monoclinic SnPtS2Se2 (Pm), selenium-site phosphorus (next to 1 Pt and 2 Sn), 1 in 8 | vdW-DF-cx (remark: doubtful: it includes the strain energy of another functional's geometry) | substitution energy: 1.19 eV
orthorhombic arsenic pentoxide (Fdd2), neutral vacant oxygen site (site 3 of 3), 28-atom cell | GGA-PBEsol | mean outward shift of the defect site's first shell of neighbours: -0.237 Å | largest shift of a host atom: 0.478 Å
orthorhombic TiNb2CN2 (Imm2), (010) surface plane, 6.5 Å film | GGA-PBE | work function: 3.16 eV
α-cristobalite silica (P41212), neutral vacant oxygen site, 24-atom cell, Si-rich | r²SCAN | formation energy: 0.96 eV
SiGe (C2/c), (001) surface, 5.6 Å film, hydrogen-capped | GGA-PBE (remark: doubtful: it includes the strain energy of another functional's geometry) | surface energy relative to the bulk and H2 molecules: 0.449 J/m²
trigonal IrCo3Ni2 (P-3m1) | PET-OMat-S (machine-learned potential) | formation energy: 0.07 eV/atom
β-yttrium disilicate, neutral native yttrium interstitial, 33-atom cell | AM05 | net spin moment of the cell: 0.938 μB | largest spin moment on one atom: 0.176 μB
orthorhombic WReB (Fmmm), (110) surface plane, 4.0 Å film | GGA-PBE | mean distance to the nearest neighbour: 2.268 Å | distance between the film's outermost nuclei: 2.626 Å | shortest distance between two atoms: 2.260 Å